HfGe3O8 [No. 12]
functional: rVV10
theoretical band-gap energy: 1.99 eV

MgZn5Te6 [No. 156], -1.6% biaxial strain in the (10-10) plane
functional: GLLB-SC
theoretical band-gap energy: 2.06 eV

RbLiCdS2 [No. 119]
functional: GW (G0W0@HSE06)
theoretical band-gap energy: 3.75 eV

La2Cr2O3Te2 [I4/mmm]
functional: PBEsol
remark: not the ground state
theoretical band-gap energy: 0.00 eV

GaPS2Se2 [No. 5], on the lattice of InPS2Se2
functional: HSE06
theoretical band-gap energy: 3.06 eV

BeCdGe2As4 [I-4]
functional: B1WC
theoretical band-gap energy: 1.08 eV

KBrF2 [No. 194]
functional: evGW@r2SCAN
theoretical band-gap energy: 7.94 eV

CaCu2Sn2 [No. 12], -1.5% uniaxial strain along [001]
functional: r2SCAN
theoretical band-gap energy: 0.00 eV

4H-silicon carbide, -1% biaxial strain in the (10-10) plane
functional: LDA
theoretical band-gap energy: 2.15 eV
observed: unstrained SiC (4H, P63mc): band gap 3.23 eV (300 K)

SrO2 (strontium peroxide) [No. 63]
functional: r2SCAN+D3(BJ)
theoretical band-gap energy: 3.03 eV

ZrSnSSe3 [No. 8]
functional: HSE06+D3(BJ)
theoretical band-gap energy: 1.00 eV

SrGaAs [No. 156]
functional: HSE06
theoretical band-gap energy: 0.46 eV

Ca2SiTe4 [No. 121]
functional: DSH
theoretical band-gap energy: 2.88 eV

Cs3BS2O [Pm]
functional: r2SCAN
theoretical band-gap energy: 2.00 eV

LaAuSO2 [P21]
functional: HSE12
theoretical band-gap energy: 2.69 eV

NaLiCo2O4 [R-3m], 2 + 2 superlattice
functional: HSE06
theoretical band-gap energy: 4.13 eV

ZrTiC2 [Pmmn]
functional: HSE06
theoretical band-gap energy: 0.00 eV

Mg3CdS3Se [No. 8]
functional: HSE06
theoretical band-gap energy: 3.38 eV

FeGa3 (iron trigallide) [No. 136]
functional: r2SCAN+rVV10
theoretical band-gap energy: 0.58 eV

Mg2PtPd [No. 65]
functional: TM
theoretical band-gap energy: 0.00 eV

Fr2Tl2I3Br [No. 6]
functional: WC
theoretical band-gap energy: 2.74 eV

CaZrN2 [No. 166], at 4 GPa
functional: M06-SX
theoretical band-gap energy: 1.63 eV

Mg4IrCu [No. 97]
functional: HSE06
theoretical band-gap energy: 0.00 eV

WReSe3Te [No. 156]
functional: r2SCAN+rVV10
theoretical band-gap energy: 0.00 eV